Simulation summary

Cleavage through a sheet of In on Ga sites in the (10-10) plane of GaN (P63mc) (wurtzite structure, 1.51 In per nm² or 1 per 4 primitive cells of the plane, neutral cell, cut between atomic planes 1.84 Å apart, with Ga and N outermost on both sides) was studied in HSE06 on r2SCAN geometries (remark: not checked against measurements), where its change in relaxed ideal work of fracture per In atom (energy at the new surface minus that in the bulk, negative if embrittling) equals -0.18 eV, its relative change in relaxed work of separation with respect to the pure crystal equals -1.2 % and its relaxed W_sep (total for the two surfaces) equals 3.54 J/m².